First-principles data

Crystal & Space group & Case & Theory & Remark & Specific surface energy [J/m²] \\
\hline
(110) ErTl surface & Pm3̄m, no. 221 & thickness t = 10.6 Å & r²SCAN & doubtful: the cells may be in different spin or electronic states, so their differences needn't come from the stated change & 0.75 \\